Calculations on the Sc-H pair (Sc_Hf–Hᵢ) in HfO₂ (No. 29) (charge -1, spin 1/2, about C1 symmetry, nucleus: Hf with 7 O at 2.03 to 2.27 Å, 4.71 Å from the atom with the most spin) with HSE06 (remark: hardly checked against measurements for such a metal; this charge is never the stable one; the electron may be partly the host's own; the orbital term is left out, and may be large; the isotropic part lacks core polarization) yield a principal ¹⁷⁷Hf hyperfine value (smallest in size) of 19.9 MHz, a principal ¹⁷⁷Hf hyperfine value (middle in size) of 20.3 MHz and a principal ¹⁷⁷Hf hyperfine value (largest in size) of 21.9 MHz.